Compound & Case & Theory & Remark & Result \\
\hline
adsorbed SiH2OH on Ru(10-15) & - & RPBE//rev-vdW-DF2 & the same calculation in rev-vdW-DF2 missed its lab check; a bond is so stretched that an adsorbate may be little more than its pieces; some starts fell apart, so it may be short-lived & reaction energy to form it from the gases H2O, SiH4 and H2 -2.42 eV \\
SiF2N(CH3)2 adsorbed on Si-terminated PtSi(011) (axes b < a < c) & - & RPBE//rev-vdW-DF2 & the same calculation in rev-vdW-DF2 missed its lab check & formation energy relative to CH4(g), NH3(g), SiH4(g), HF(g) and H2(g) -0.88 eV \\
molecular O2 at an interstitial site in a-InGaZnO4 with a reduced density of 4.75 g/cm³ & next to a void, where at charge 0 it settles as triplet-state O2, both O atoms lacking metal bonds, Fermi level at the bottom of the conduction band, O2 gas as the reference state & DFT-r2SCAN & a learned potential made the glass; not checked against measurements, and a related check on crystals missed; without dispersion; one site in one model; in a larger cell the conduction band may take its electrons & ΔEf (charge -1) -0.58 eV \\
MoH2(cyclo[CCHCHCHCH])Cp adsorbed on Mo(110) & - & RPBE//rev-vdW-DF2 & the same calculation in rev-vdW-DF2 missed its lab check & formation energy with Mo(s), CH4(g) and H2(g) as reference states 10.44 eV \\
AlH(CH3) adsorbed on Al/Ni-terminated NiAl(110) precovered with 12.8 Al per nm² & 0.94 nm² cell & rev-vdW-DF2 & this method missed its lab check on clean surfaces; an adsorbed state may be short-lived & formation energy referenced to solid aluminum and CH4 gas 0.31 eV; ΔE_ads relative to the clean surface (positive = weaker adsorption) 0.80 eV \\
RhCl(CO) adsorbed on I-precovered Rh(111) with 4.0 I atoms per nm² & 1.01 nm² surface supercell & RPBE//rev-vdW-DF2 & the same calculation in rev-vdW-DF2 missed its lab check on clean surfaces & E_form (ref. Rh(s), CH4(g), H2O(g), HCl(g), H2(g)) 1.83 eV; ΔE_ads relative to the clean surface (positive = weaker adsorption) 0.70 eV \\
CH3N(C)CH2CCH2 adsorbed on Ni(111) & - & rev-vdW-DF2 & this method missed its lab check & reaction energy to form it from the gases CH4, NH3 and H2 4.99 eV \\
adsorbed CH3C(C)OH on Cu(111) & - & rev-vdW-DF2 & this method missed its lab check & reaction energy to form it from the gases CH4, H2O and H2 3.86 eV \\
V_N defect in the interface region of Si3N4 on Si(001) & 4.3 Å into the amorphous Si3N4 from interface 2, site bonded to 3 Si, EF at the VBM of Si, vs. N2 molecules & DFT-HSE06 & one site in one model; not checked against measurements & ΔEf, charge state +1 4.38 eV; ΔEf, charge state 0 4.99 eV; ΔEf, charge state -1 6.42 eV \\
V_Si near the interface of Si0.75Ge0.25 grown pseudomorphically on Si(001) & 0.7 Å into the Si from interface 1, at a site bonded to 4 Si, Fermi level at the VBM of Si0.75Ge0.25, against Si & DFT-r2SCAN & one site in one model; a nearby site is lower; a lower state of another sort isn't counted; not checked against measurements & ΔEf, charge state +2 4.37 eV; ΔEf, charge state +1 4.09 eV; ΔEf, charge state 0 3.92 eV; ΔEf, charge state -1 4.19 eV \\
CCHCHC adsorbed on Ir(111) precovered with 5.8 O per nm² & 1.03 nm² cell & r2SCAN+rVV10//rev-vdW-DF2 & the same calculation in rev-vdW-DF2 missed its lab check on clean surfaces & formation energy w.r.t. CH4(g) + H2(g) 5.13 eV; ΔE_ads relative to the clean surface (positive = weaker adsorption) 1.05 eV \\
interstitial H in amorphous In-Ga-Zn oxide (In:Ga:Zn = 3:1:2) & mean over 4 sites with 1 In + 1 Ga around the site, Fermi level at the conduction band minimum, against ½H2 & DFT-HSE06 & a learned potential made the glass; not checked against measurements & formation energy E_f of the -1 charge state (-1 state restricted to the hydride) 1.13 eV \\